Calculated properties

Calculations on an ordered monolayer of the carboxylic acid C19H38O2 (R-COOH → RCOO* + ½ H2, R = octadecyl) on bare (100)-oriented copper surface with rev-vdW-DF2 (remark: this kind of calculation missed its lab check) yield a surface density that minimises the energy per adsorbed molecule (3.94, 4.51 and 5.26 compared) of 5.26 molecules/nm².
Calculations on an ordered monolayer of the thiol C6H5F9S (R-SH → RS* + H*, R = 1H,1H,2H,2H-perfluorohexyl, H* on a surface anion) on clean α-Al2O3(0001) surface with rev-vdW-DF2 (remark: this kind of calculation missed its lab check) yield a surface density that minimises the energy per adsorbed molecule (2.04, 2.56 and 3.41 compared) of 2.04 molecules/nm².
With BEEF-vdW on rev-vdW-DF2 geometries, we obtain for an ordered monolayer of the phosphonic acid C8H19O3P (R-PO(OH)2 → RPO3* + H2, R = octyl) on bare W(110) (remark: this kind of calculation missed its lab check) a surface density that minimises the energy per adsorbed molecule (3.54, 4.04 and 4.72 compared) of 3.54 molecules/nm².
With r²SCAN+rVV10 on rev-vdW-DF2 geometries, we obtain for an ordered monolayer of the carboxylic acid C7H6O2 (R-COOH → RCOO* + H*, R = phenyl, H* on a surface anion) on bare (001) surface of the monoclinic polymorph of HfO2 (remark: this kind of calculation missed its lab check; at one density or more, includes a rearrangement of the surface) an optimal packing density in terms of energy per molecule, comparing 2.53 and 3.79 of 2.53 molecules/nm².
With optB88-vdW on rev-vdW-DF2 geometries, we obtain for an ordered monolayer of the thiol C6H5F9S (R-SH → RS* + H*, R = 1H,1H,2H,2H-perfluorohexyl, H* on a surface anion) on pristine (111) face of Cu2O (remark: this kind of calculation missed its lab check; a non-stoichiometric surface may be more stable; at one density or more, includes a rearrangement of the surface) a surface density that minimises the energy per adsorbed molecule (1.61, 2.15 and 3.23 compared) of 1.61 molecules/nm².